Simulation summary

* pre-reaction complex of the gas-phase oxidative addition Ru(CH2CHCH2)2 + HI → RuH(CH2CHCH2)2I, 2S+1 = 1: ωB97X-D3(BJ) entropy change from the isolated reactants at 298 K and 1 bar -138.5 J/(mol K), total Hirshfeld charge of the reactant 1 fragment -0.16 e
* a-GaZnO (Ga:Zn = 1:1), Zn atom (neighbours O at 1.98, 1.98, 2.00, 2.15 and 2.25 Å; nearest metal Zn at 2.77 Å), defect-free quenched configuration #4: HSE06 ΔSCF on r2SCAN geometries (remark: not checked against measurements; a learned potential made the glass) Zn 2p core-level binding energy shift relative to the Zn average in the defect-free film -0.28 eV
* W in Im-3m, ordered alloy with Ga substituting for 1 of 16 W atoms, neutral W15Ga supercell, space group Pm-3m, uniaxial tension along [100], transverse stresses relaxed: DFT-r2SCAN dilatation at 15% applied strain in tension 4.3 %, dilatation at 17.5% applied strain in tension 4.3 %
* H-decorated V_O near the interface between the (001) face of monoclinic HfO2 and amorphous SiO2, 2.5 Å from interface 1 in m-HfO2: DFT-r2SCAN (remark: one site in one model; the passivant doesn't stay bonded at the defect; its depth differs with its charge; not checked against measurements) binding energy (positive if bound) relative to interstitial H 4.7 Å into the monoclinic HfO2 (Fermi level at the VBM of monoclinic HfO2) 0.48 eV
* adsorbate-free Ta(110) surface, ordered monolayer of the alcohol C10H5F17O (R-OH → RO* + ½ H2, R = 1H,1H,2H,2H-perfluorodecyl), 2.61 molecules/nm², 1 per cell: BEEF-vdW on rev-vdW-DF2 geometries (remark: this kind of calculation missed its lab check; such changes were mostly too negative) work function shift ΔΦ on coating -0.76 eV
* single Nb dopant replacing a host atom 2.3 Å under the Pt(111) surface: BEEF-vdW on rescaled rev-vdW-DF2 geometries (remark: the same calculation in rev-vdW-DF2 missed its lab check on pure metals) substitution energy E_sub (Nb on the Pt site, elemental solid reference states) -3.54 eV, energy of the impurity at this site relative to the same kind of site 4.6 Å deep (negative means more stable here) -0.27 eV
* NiSi2 in Fm-3m, Co diffusing by the vacancy mechanism, initial configuration Co on Si site plus V(Si), ground-state pair has Co shifted to the Ni site: optB86b-vdW on r2SCAN geometries (remark: not checked against measurements; the host rearranges differently round the pair and the lone vacancy) Eb(solute–vacancy), with Eb > 0 for attraction 0.55 eV
* amorphous indium gallium zinc oxide with an atomic ratio of In:Ga:Zn = 4:1:1, O atom (bonded to 1 In and 2 Zn; 2.51 Å from the defect) at interstitial H (charge -1; as H on metal; nearest metals Zn at 1.8 Å, In at 1.8 Å, Zn at 3.2 Å, Ga at 3.4 Å and Ga at 3.7 Å): DFT-r2SCAN (remark: such values missed their lab check; a learned potential made the glass; usually not the lowest form at this charge; includes a lasting rearrangement of the glass) nuclear quadrupole coupling constant C_Q of ¹⁷O 4.88 MHz, EFG tensor asymmetry 0.27